DFT results

rev-vdW-DF2 gives the NiCl₂ adsorbate on the NiSi(111) slab with mixed Ni–Si termination and a pre-existing I adlayer of 5.2 atoms/nm² (cell cross-section 1.16 nm^2) (remark: the layer rearranges into a higher form than its reference, and a lower one may exist; it may split as it lands) a shortest interfacial Ni–Si bond, adsorbate Ni to surface Si of 2.25 angstrom, a shortest Ni(adsorbate)–Ni(surface) bond length of 2.52 angstrom, a shortest interfacial Cl–Ni bond, adsorbate Cl to surface Ni of 2.37 angstrom, a shortest interfacial Cl–Si bond, adsorbate Cl to surface Si of 2.17 angstrom and a max. Ni-Cl bond length (adsorbate) of 2.42 angstrom. rev-vdW-DF2 gives Ni(CH₂CHCH) adsorbed at 8.6 SiCl nm⁻² precoverage on the Ni-terminated δ-Ni₂Si(100) surface (axes b<a<c) (cell cross-section 1.05 nm^2) (remark: the layer rearranges into a higher form than its reference, and a lower one may exist; the layer has a lower arrangement that the search missed) a shortest interfacial Ni–Si bond, adsorbate Ni to surface Si of 2.37 angstrom, a shortest Ni(adsorbate)–Ni(surface) bond length of 2.40 angstrom, a shortest interfacial C–Si bond, adsorbate C to surface Si of 1.88 angstrom, a shortest interfacial C–Ni bond, adsorbate C to surface Ni of 2.11 angstrom, a max. Ni-C bond length (adsorbate) of 2.25 angstrom and a max. C-H bond length (adsorbate) of 1.10 angstrom.